{"compound": "Al2MgSi2", "system": "(11-20)-oriented film, film thickness ~8 Å, plane indexed on the ordered lattice", "method": "PBE", "density of states within about 0.2 eV of the Fermi energy [states/eV per atom]": 0.120}